Simulation summary

Task: estimate the dielectric-dependent r2SCAN hybrid on r2SCAN geometries result for Nb dopant on the Si sublattice at the C core of the 30° Shockley partial on the basal plane in carborundum [P6₃mc] (4H polytype, Burgers vector 1/3⟨1-100⟩, line along ⟨11-20⟩, glide plane (0001), core structure: glide set, with its core atoms paired along the line, one defect per 12.3 Å of line) (remark: the same calculation in r2SCAN missed its lab check in Si; the core shifts or is rebuilt, so it depends on the defects' spacing).
Answer: binding energy to the dislocation (positive = attractive) for a mid-gap Fermi level, charge state -1 at the core and +1 in the bulk 1.27 eV